Computed values

Q: What does r2SCAN+rVV10 give for vacancy-ordered double perovskite Cs2TeBr6 [Fm-3m]?
A: The cohesive energy is 2.69 eV per atom.

Q: What does RPA give for IrS2 [No. 62] (based on the r2SCAN crystal structure)?
A: The cohesive energy is 4.69 eV per atom.
Experiment gives it a cohesive energy of 4.77 eV per atom.

Task: estimate the RPA result for Pd3Pb [No. 221] (based on the r2SCAN crystal structure).
Answer: cohesive energy 3.79 eV per atom

Task: estimate the RPA result for As2O5 [No. 19] (based on the r2SCAN crystal structure).
Answer: cohesive energy 3.90 eV per atom
Measurements on As2O5 (P212121) find a cohesive energy of 4.32 eV per atom.

Q: What does r2SCAN give for defect chalcopyrite CdGa2S4 [No. 82]?
A: The cohesive energy is 3.48 eV per atom.

Q: What does r2SCAN+rVV10 give for NaAlGe [P4/nmm]?
A: The cohesive energy is 3.23 eV per atom.

Q: What does r2SCAN+rVV10 give for PtCu3 [No. 221]?
A: The cohesive energy is 4.78 eV per atom.

Task: estimate the r2SCAN+rVV10 result for Sr5Nb4O15 [No. 165].
Answer: cohesive energy 6.59 eV per atom